Q: What does rev-vdW-DF2 give for the step 1,3-cyclohexadiene* → cyclo[CH2CHCHCHCHCH]* + H* on Rh(111) bearing a precoverage of 7.9 CO per nm² (1.01 nm² cell, chd: 1,3-cyclohexadiene) (remark: this method missed its lab check on clean surfaces' barriers; any barrier to entering the layer is left out)?
A: The transition-state level on the energy profile, with the gas-phase reactant as zero is -1.53 eV.

Task: estimate the optB88-vdW//rev-vdW-DF2 result for the reaction HCOOH* → CHOH* + O* on Ru(0001) precovered with 5.9 O per nm² (1.02 nm² cell) (remark: the same calculation in rev-vdW-DF2 missed its lab check on clean surfaces' barriers; the barrier may be too high, as the path starts above the reactants' lowest state; any barrier to entering the layer is left out).
Answer: transition-state level on the energy profile, with the gas-phase reactant as zero 0.17 eV

Task: estimate the rev-vdW-DF2 result for the dissociation of adsorbed MoO2F2 into adsorbed MoO2F and F on NH-precovered Mo(110) (10.7 NH per nm²) (1.12 nm² surface supercell) (remark: this method missed its lab check on clean surfaces' barriers; the barrier may be too high, as the path starts above the reactants' lowest state; the layer rearranges into a higher form than its reference, and a lower one may exist).
Answer: transition-state level on the energy profile, with the gas-phase reactant as zero -1.77 eV and difference in gas-referenced transition-state energy between the covered and clean surfaces (covered − clean) 1.84 eV

Q: What does RPBE//rev-vdW-DF2 give for the reaction Al(CH3)2Cl* → Al(CH3)2* + Cl* on Al-terminated γ-TiAl(110) precovered with 7.3 Br per nm² (1.37 nm² surface supercell) (remark: the layer has a lower arrangement that the search missed; the surface itself rearranges; may include a further rebuilding of the surface; any barrier to entering the layer is left out)?
A: The transition-state level on the energy profile, with the gas-phase reactant as zero is 0.35 eV.